When tetrakis(dimethylamido)hafnium adsorbed on a full inhibitor layer of pivalic acid (bound by tBuCOOH + OH* → C5H9O2* + H2O; 3.3 per nm²), less one molecule per cell, on amorphous HfO2 with 6.7 OH/nm² (lateral cell area: 1.19 nm²) is calculated with transition-state theory on rev-vdW-DF2//r2SCAN+rVV10 (remark: not checked against measurements; one patch of a glass that a learned potential made; with estimated vibrations), the k_B T² d ln k_des/dT for molecular desorption at 250 °C is 0.72 eV, the decadic logarithm of the molecular desorption rate constant in s⁻¹ at 150 °C is 10.5 and the decadic logarithm of the molecular desorption rate constant in s⁻¹ at 250 °C is 12.2.
We ran HSE06 (partly with r2SCAN force constants) + T-matrix and Boltzmann transport on interstitial As in BN (space group F-43m) (charge -1, no free-carrier scattering) (remark: the same calculation in r2SCAN missed its lab check on dopants that give free carriers; the defect's scattering is probably a little low; from a small supercell, whose images affect the defect strongly) and found that its threshold defect concentration (10% decrease in lattice thermal conductivity κ_lat, 300 K) is 1.6e+18 cm⁻³ and its threshold defect concentration (50% decrease in lattice thermal conductivity κ_lat, 300 K) is 2.9e+19 cm⁻³.
We ran binary-encounter-Bethe (BEB) theory on Hartree-Fock orbitals with an ωB97M-V threshold on gaseous SbOBr3 (name: tribromooxoantimony) (remark: not checked against measurements) and found that its electron-impact ionisation rate coefficient for Maxwellian electrons at kT = 2 eV is 4.2e-16 m³/s, its electron-impact ionisation rate coefficient for Maxwellian electrons at kT = 3 eV is 3.6e-15 m³/s, its electron-impact ionisation rate coefficient for Maxwellian electrons at kT = 5 eV is 2.4e-14 m³/s and its electron-impact ionisation rate coefficient for Maxwellian electrons at kT = 10 eV is 1.2e-13 m³/s.
We ran RPBE at r2SCAN's lattice on B on Si's site next to C on Si's site in 4H-SiC (space group P63mc) (4H polytype, charge +1, C1 symmetry, local vibrational mode: the 2nd highest of 5 found about its light atoms, mostly of atoms other than the defect's C and B, in a phonon gap) (remark: its lab check passed, but had no case like this; the structure may be metastable in r2SCAN; the structure changed as it relaxed; further local modes may be missing) and found that its ω_harm is 705 cm⁻¹.
When a Ga atom (bonded to 4 O; 3.04 Å from the defect) at interstitial H (charge -1; as H on metal; nearest metals Zn at 1.7 Å, In at 1.9 Å, Zn at 2.6 Å, Ga at 2.8 Å and Ga at 3.0 Å) in amorphous InGaZnO4 (cooled at 270 K/ps) is calculated with DFT-r2SCAN (remark: such values missed their lab check; a learned potential made the glass; usually not the lowest form at this charge), the ⁷¹Ga quadrupolar coupling constant C_Q is 13.3 MHz and the electric field gradient asymmetry parameter is 0.20.
We ran LAK on r2SCAN geometries on an O atom (bonded to 2 In and 1 Ga at 1.90 to 2.17 Å) in amorphous InGaO_x (In/Ga = 3/1) (pristine structure from quench run 4) (remark: such values missed their lab check; a learned potential made the glass) and found that its ¹⁷O C_Q is 5.79 MHz.
When the gas-phase dissociation S(O)H⁺ → SH⁺ + O is calculated with ωB97M-V//ωB97X-D3(BJ) (remark: not checked against measurements), the energy of dissociation at 0 K is 4.64 eV.
When rhombohedral Lu2Zn17 (space group R-3m) (r²SCAN geometry) is calculated with DFT-HSE06, the ρλ along the a axis at constant λ is 19.9 ×10⁻¹⁶ Ω m², the (ρ₀λ)_c, constant mean free path is 18.7 ×10⁻¹⁶ Ω m² and the resistivity-mean free path product ρλ in the constant-λ approximation (from the orientationally averaged conductivity) is 19.5 ×10⁻¹⁶ Ω m².
We ran DFT-HSE06 on As_Al in monoclinic ordered Sc0.125Al0.875N (space group Cm) (ordered compound, not a random alloy, Wyckoff site 2a, 4 × N at d_avg = 1.91 Å, Δμ_i = 0 for every element i (relative to the pure element)) (remark: not checked against measurements) and found that its formation energy (E_F = E_g/2) is 5.16 eV, its defect charge state q (E_F at midgap) is 2 e, its defect formation energy at the valence band maximum (q = +2) is -0.21 eV, its defect formation energy at the valence band maximum (q = 0) is 5.82 eV, its defect formation energy at the valence band maximum (q = -2) is 14.28 eV and its defect formation energy at the valence band maximum (q = -4) is 24.66 eV.
We ran RPBE//rev-vdW-DF2 on surface decomposition of SiH2F* to SiH2* + F* on the Si termination of TiSi2(111) in the C54 phase and found that its forward barrier E_a,fwd, referenced to the adsorbed reactant is 0.23 eV.
We ran ωB97M-V/SMD//B3LYP-D4 on B–O bond cleavage in B(OH)2-OB(OH)2 (a cluster model of B2O3) by HF together with H3O⁺ in aqueous solution (1 M pre-complexed etchant, +3 explicit H2O, associative route) (remark: this method missed its lab check) and found that its electronic energy change from the isolated reactants to the product complex is -51.9 kJ mol⁻¹.
When anion-substituted rock-salt Al0.67Sc0.33N with O on 12.5% of the anion sublattice and compensating vacancies on 4.17% of the cation sublattice (unstressed, disorder represented by a single Al30Sc16N42O6 quasirandom cell) is calculated with HSE06 on r2SCAN+rVV10 geometries (remark: not checked against measurements), the ΔE_VBM with respect to the wurtzite phase (aligned at anion sites) is 0.76 eV and the conduction band minimum relative to that of the wurtzite phase, anion-aligned is -0.95 eV.
When 4H-SiC (P63mc) with Ga on 1.56% of the Si sites (7.6×10²⁰ cm⁻³) (periodic array of neutral dopants, site beside 4 C (hexagonal), at the undoped r2SCAN lattice, site symmetry 3m, no spin-orbit coupling) is calculated with TASK on r2SCAN geometries (remark: the same calculation in HSE06 missed its lab check; another form is close in energy, and other methods may prefer it), the optical m* for p-type carriers is 1.12 m_e and the Drude plasma frequency is 0.967 eV.
We ran harmonic transition-state theory on rev-vdW-DF2 on *AlCl3 → *AlCl2 + *Cl on the Al/Ni-terminated NiAl(110) facet (remark: this method missed its lab check on barriers) and found that its log10 k_f(200 °C) in s⁻¹ is 9.1, its log10 k_f(300 °C) in s⁻¹ is 9.7, its log10 k_f(400 °C) in s⁻¹ is 10.2, its log10 of the reverse rate constant in s⁻¹ at 300 °C, per site at unit coverages is 11.5 and its log10 of the reactive uptake coefficient per gas-surface collision at T = 300 °C is 0.0.
We ran DD-RSH-CAM on C_Si in sinoite (Si2ON2) (remark: the host's gap may be too wide) and found that its transition level (0/2-) above E_v is 6.21 eV and its transition level (0/2-) below E_c is 1.90 eV.
We ran PBEsol ΔSCF on r2SCAN+rVV10 geometries on a C atom (in C5H8O2; bonded to 3 H and C; one of 2 alike) of reacted acetylacetone (enol) (turned into C6H11O2 (with CH3 from the slab, on Si)) on CH3-functionalized a-SiO2 with 4.1 Si-CH3 sites per nm² (θ = 0.69 nm⁻²) (remark: not checked against measurements; one small patch, and a learned potential made the glass; other products may be lower) and found that its ΔE_B(C 1s) relative to C bound to 3 H and C (non-H neighbor at 1.50 Å) in the free Hacac molecule is -1.07 eV.